DFT results

Formula	System	Functional	Remark	ΔE_seg from the slab center, negative if favorable [eV per Sr]
free-standing (111) slab of polar orthorhombic (Pca21) ZrO₂ with 6 cation layers	polar axis c, with 1 × (OH⁻ added on the positive face and H⁺ added on the negative face), doped with 1 Sr for Zr and 1 O vacancy per 46 Å² cell, dopants in the outermost cation layer at the polarization's positive face	r2SCAN on r2SCAN+rVV10 geometries	the same calculation in r2SCAN+rVV10 missed its lab check; includes a lasting rearrangement of the host; the doped film is only metastable with the dopants in the middle	-2.725
freestanding (1̄11)-oriented monoclinic Hf₀.₅Zr₀.₅O₂ (P21/c) thin film with a thickness of 6 cation layers	Hf and Zr in alternate planes, with 2 H2O taken up on each face, doped with 1 Sr for Hf and 1 O vacancy per 44 Å² cell, dopants in the outermost cation layer at the face with the higher vacuum level before doping	one-shot HSE06 on r2SCAN+rVV10 orbitals and geometries	the same calculation in r2SCAN+rVV10 missed its lab check	-2.072